DFT results

## CH3 adsorbed on Si-terminated PtSi(011) (axes b < a < c) precovered with 4.4 PF3 per nm², supercell area of 1.58 nm²
rev-vdW-DF2 results
remark: the layer rearranges into a lower form than its reference; an adsorbed state may be short-lived; the search may have missed a lower arrangement of the layer
d(C_ads–Si_surf), shortest: 1.89 Å
internal C-H bond length of the adsorbate: 1.10 Å

## ring-closed CH$_2$CH$_2$CH$_2$CH$_2$CH adsorbed on the silicon-terminated (110) face of Mo$_5$Si$_3$
rev-vdW-DF2 results
d(C_ads–Si_surf), shortest: 1.93 Å
maximum C-C bond length within the adsorbate: 1.56 Å

## CH$_2$CN adsorbed on the Si-terminated NiSi$_2$(111) surface precovered with 15.6 Si atoms/nm², supercell area of 1.15 nm²
rev-vdW-DF2 results
remark: the surface itself rearranges; the layer rearranges into a lower form than its reference
d(C_ads–Si_surf), shortest: 1.94 Å
internal C-H bond length of the adsorbate: 1.10 Å
C-C bond length of the adsorbed species: 1.45 Å
internal C-N bond length of the adsorbate: 1.16 Å

## CH3CH2C adsorbed on Si-terminated HfSi(210) (axes b < c < a)
rev-vdW-DF2 results
d(C_ads–Si_surf), shortest: 1.88 Å
d(C_ads–Hf_surf), shortest: 2.14 Å
d(H_ads–Hf_surf), shortest: 2.30 Å
maximum C-C bond length within the adsorbate: 1.53 Å
maximum C–H bond distance in the adsorbate: 1.15 Å

## CH3 adsorbed on Si-terminated IrSi(011) (axes b < a < c) precovered with 2.5 CH2CHCH2 per nm², 1.57 nm² cell
rev-vdW-DF2 results
remark: the layer rearranges into a higher form than its reference, and a lower one may exist
d(C_ads–Si_surf), shortest: 1.91 Å
internal C-H bond length of the adsorbate: 1.10 Å